First-principles data

LiTmSn in P63mc
functional: DFT-r2SCAN
remark: metallic, and in good metals electrons carry most of the heat
B/G: 1.24
longitudinal sound velocity vL: 4.10 km s⁻¹
speed of sound (transverse waves): 2.56 km s⁻¹
Debye velocity: 2.82 km s⁻¹
Debye temp.: 298 K
minimum phonon thermal conductivity: 0.65 W m-1 K-1

C15H9BrClN2O3Re in P-1
functional: r²SCAN+rVV10 shifted to the HSE06 gap
static index of refraction (electronic only): 1.99
high-frequency dielectric constant: 3.95
refractive index at 589 nm: 2.13
Δn (long-wavelength limit): 0.410
Δn(589 nm): 0.579
E_onset (direct absorption, α = 1/μm): 2.67 eV

C8H11Cl2NPtSe in P-1
functional: r²SCAN+rVV10 shifted to the HSE06 gap
static index of refraction (electronic only): 1.88
high-frequency dielectric constant: 3.55
refractive index at 589 nm: 1.93
Δn (long-wavelength limit): 0.193
Δn(589 nm): 0.218
νd: 26

Ni7Pt2Cu in P-1
functional: DFT-r2SCAN
net magnetic moment μ: 0.6 μ_B/atom

K3Bi(PO4)2 in P21/m
functional: DFT-r2SCAN
distance to the convex hull: 0.0 meV atom⁻¹
E_coh: 4.77 eV/atom
D_calc: 4.26 g/cm3
formation energy with SOC: -2.274 eV/atom

Nb2Ni3B2 in Cmmm
functional: DFT-r2SCAN
interband imaginary permittivity ε″ at 0.5 eV: 76
interband imaginary permittivity ε″ at 0.75 eV: 57
interband imaginary permittivity ε″ at 1 eV: 50
interband imaginary permittivity ε″ at 1.25 eV: 41
interband imaginary permittivity ε″ at 1.5 eV: 34
interband imaginary permittivity ε″ at 2 eV: 25

Ca2PdPt4Sn3 in P-4m2
functional: DFT-r2SCAN
interband imaginary permittivity ε″ at 3 eV: 9.0
interband imaginary permittivity ε″ at 5 eV: 6.6

Y3ReO7 in C2221
functional: DFT-r2SCAN
mean atomic spin moment of rhenium including its induced spin density: 1.86 μB